First-principles data

r2SCAN gives Cr₁₆CoNi (#12) (remark: doubtful) an electronic density of states near the Fermi level (within about 0.4 eV) of 0.847 states/eV per atom, a spin polarization ratio near the Fermi energy of 2.43 %, a highest spin moment of any atom of 1.703 μ_B and an enthalpy of mixing ΔH_mix from the I4/mmm end members Cr₈Co and Cr₈Ni of -3.982 meV per atom.
r2SCAN gives a neutral Ni vacancy (site 5 of 7) in Cr2Ni13 (P-1) (30-atom cell) an electronic density of states near the Fermi level (within about 0.4 eV) of 1.220 states/eV per atom, a spin polarization ratio near the Fermi energy of -19.62 %, a net magnetic moment of the simulation cell (spin only) of 23.97 μ_B and a highest spin moment of any atom of 2.480 μ_B.